First-principles data

DD-RSH-CAM gives rhombohedral S4 Sn3 Sr1 [R-3m] a calculated band gap E$_{g}$ of 0.49 eV. PET-OMat-S (machine-learned potential) gives tetragonal Ni2 Si4 Ti1 V1 [P4/mmm] an enthalpy of formation of -0.43 eV atom⁻¹. r2SCAN predicts that monoclinic Al1 Se2 Y3 [C2/m] has a unit-cell parameter a of 7.099 angstrom, a unit-cell parameter b of 12.87 angstrom, a lattice constant c of 3.991 angstrom, a density of 4.972 g cm⁻³, an average distance from each atom to its closest neighbor of 2.910 angstrom and a mean interatomic distance between aluminum and its 6 nearest neighbouring atoms of 2.948 angstrom. SevenNet-l3i5 (machine-learned potential) gives tetragonal Ta2 Ti1 W1 [P4/mmm] a lowest zone-center optical phonon frequency (negative if imaginary) of 88.25 cm-1. MS1 predicts that RuRh2Al3 [P4/mmm] has an average DOS within approximately ±0.2 eV of the Fermi level of 0.248 states/eV per atom. PBEsol gives orthorhombic C3 Nb2 Zr1 [Immm] a mean atomic volume of 11.5 Å^3/atom. PBEsol gives Nb3Zn [Pm-3m] (remark: doubtful: the cell is unstable against strain in DFT) a c$_{11}$ of 120.2 GPa, a c$_{12}$ of 194.5 GPa and a c$_{44}$ of 61.56 GPa. HSE06 predicts that tetragonal Nb2 P1 Si1 [P4mm] has a mean atomic volume of 15.4 Å^3/atom. MACE-MPA-0 (machine-learned potential) predicts that monoclinic Ge2 In1 S4 Sc1 Se1 [Cm] has an enthalpy of formation of -0.69 eV atom⁻¹. r2SCAN gives monoclinic Ca2 Co1 Ni2 [C2/m] (remark: not the ground state) a bulk modulus of 68 GPa. HSE06 gives rhombohedral As2 Be1 Na4 [R-3m] a calculated band gap E$_{g}$ of 1.27 eV. LDA gives tetragonal Al1 Cu1 Ni2 [I4/mmm] ((001) in-plane biaxial strain of +1%) an average DOS within approximately ±0.2 eV of the Fermi level of 0.303 states/eV per atom, a ⟨v$_{F}$⟩ of 7.128 10⁵ m/s, a strain energy per atom of 0.864 meV atom⁻¹ and an average in-plane normal stress (+ tensile, − compressive) of 1.426 GPa. PBEsol+SOC gives hexagonal Co1 Ge1 Ti1 [P-62m] ((0001) in-plane biaxial strain of +3.6%) (remark: doubtful: the average over energy may be far from the value at the Fermi level itself, and can even change the other way) an average DOS within approximately ±0.2 eV of the Fermi level of 0.892 states/eV per atom. r2SCAN predicts that hexagonal Fr1 Lu1 Te2 [P6$_{3}$/mmc] has a lowest zone-center optical phonon frequency (negative if imaginary) of 24.75 cm-1, a mean clamped-ion dielectric constant of 6.046, a directionally averaged long-wavelength refractive index of 2.459 and an extraordinary minus ordinary refractive index of -0.181. HSE06 gives tetragonal Al1 Cu1 Pd2 [I4/mmm] a calculated band gap E$_{g}$ of 0.00 eV. HSE06@PBE gives trigonal ordered Cd$_{0.5}$Hg$_{0.5}$S [P3m1] a calculated minimum direct band gap of 1.143 eV.